DFT results

crystal, symmetry, functional, result
hafnium copper silicide Hf4CuSi4, "C2/m, No. 12", r2SCAN, density 10.07 g/cm³; energy above competing phases -9 meV/atom; cohesive energy 6.13 eV/atom; states at Fermi level 0.32 per eV per atom
rubidium silver oxide RbAgO, "I4/mmm, No. 139", r2SCAN, density 4.75 g/cm³; energy above competing phases -72 meV/atom; cohesive energy 3.00 eV/atom
nickel vanadium telluride NiVTe2, "Pmna, No. 53", r2SCAN+rVV10, density 6.92 g/cm³; energy above competing phases 13 meV/atom; cohesive energy 4.12 eV/atom; states at Fermi level 0.20 per eV per atom
Hf6C5O, "C2/m, No. 12", r2SCAN, density 12.81 g/cm³; energy above competing phases -4 meV/atom; cohesive energy 8.01 eV/atom; states at Fermi level 0.18 per eV per atom
intermetallic Co13Ni16, "I-43m, No. 217", r2SCAN, density 9.04 g/cm³; energy above competing phases 83 meV/atom; cohesive energy 4.63 eV/atom; states at Fermi level 0.83 per eV per atom
Cd3Te2O6Cl2, "C2/m, No. 12", r2SCAN+D4, density 5.22 g/cm³; energy above competing phases 47 meV/atom
InSiSb, "Imm2, No. 44", r2SCAN+rVV10, density 5.05 g/cm³; energy above competing phases 155 meV/atom; cohesive energy 3.40 eV/atom; states at Fermi level 0.01 per eV per atom
Mn2CoAl2B2, Cmmm, r2SCAN, density 5.72 g/cm³; energy above competing phases 19 meV/atom; cohesive energy 4.83 eV/atom; states at Fermi level 0.37 per eV per atom